Calculated properties

PET-OMAD-S (machine-learned potential) gives SiPdGe (space group P4/nmm) (remark: without LO-TO splitting) a highest zone-center phonon frequency of 393 cm-1.
GFN1-xTB (tight binding) gives NbWSe4 (space group P-3m1) (remark: without LO-TO splitting) a highest zone-center phonon frequency of 303 cm-1.
SevenNet-0 (machine-learned potential) predicts that HfNbO4 (hafnium niobium oxide) (space group Cmmm) (remark: without LO-TO splitting) has a highest zone-center phonon frequency of 650 cm-1.
DFT (PBE) predicts that a sheet of PbFI (-0.75% biaxial strain in its plane) (remark: without LO-TO splitting) has a highest zone-center phonon frequency of 320 cm-1.
SevenNet-l3i5 (machine-learned potential) gives Mo3Ta3C4Si2 (space group P-3m1) (remark: without LO-TO splitting) a highest zone-center phonon frequency of 567 cm-1.
GFN1-xTB (tight binding) predicts that Cu4ICl3 (space group P-43m) (ε_biax = -3% in the (111) plane, all other strains zero) (remark: without LO-TO splitting) has a highest zone-center phonon frequency of 268 cm-1.
DFT (LDA) predicts that Ge3Si (space group P-4m2) (remark: without LO-TO splitting) has a highest zone-center phonon frequency of 407 cm-1.
DFT (r2SCAN) predicts that VSiC2 (space group P3m1) (remark: without LO-TO splitting) has a highest zone-center phonon frequency of 819 cm-1.
PET-OMat-S (machine-learned potential) gives rock-salt ScP (space group Fm-3m) (remark: without LO-TO splitting) a highest zone-center phonon frequency of 272 cm-1.
PW91 predicts that beta-MoGe2 (space group I4/mmm) (remark: without LO-TO splitting) has a highest zone-center phonon frequency of 256 cm-1.
DFT (r2SCAN) gives B1 YP (remark: without LO-TO splitting) a highest zone-center phonon frequency of 237 cm-1.
DFT (PBEsol) predicts that SrCaPCl (space group P4/mmm) (remark: without LO-TO splitting) has a highest zone-center phonon frequency of 251 cm-1.
DFT (PBE) predicts that GaAl3N4 (gallium aluminum nitride) (space group P-43m) (remark: without LO-TO splitting) has a highest zone-center phonon frequency of 692 cm-1.
DFT (LDA) predicts that Ca3GeO (space group Pm-3m) (same cell size and shape as Ca3PbO) (remark: without LO-TO splitting) has a highest zone-center phonon frequency of 314 cm-1.
PET-OMAD-S (machine-learned potential) predicts that VC (vanadium carbide) (space group P63/mmc) (remark: without LO-TO splitting) has a highest zone-center phonon frequency of 714 cm-1.
DFT (PBE) gives HfZn2GeO6 (space group R3) (remark: without LO-TO splitting) a highest zone-center phonon frequency of 717 cm-1.